Computed values

[r2SCAN ΔSCF on HSE06 geometries] amorphous HfO₂/amorphous SiO₂ heterostructure, Hf atom (bonded to 6 O at 2.01 to 2.81 Å; 2.0 Å from the defect's centre; 4.8 Å into the amorphous HfO2 from the other interface) at an O vacancy (charge 0; 5.5 Å into the amorphous HfO2 from the interface) in a stack (remark: atoms' shifts narrowly missed their lab check; one small model of the interface; the frozen core made Hf's shifts 21% too large in test molecules): core-level Hf 4f binding-energy shift (relative to the mean line inside the amorphous HfO2 without the defect) = -1.16 eV